Q: What does rev-vdW-DF2 give for atomic H adsorbed on Ru(0001) precovered with 1.3 dmbd per nm² (1.59 nm² cell, dmbd: 2,3-dimethylbutadiene)?
A: The shortest bond from adsorbate H to surface Ru is 1.90 Å.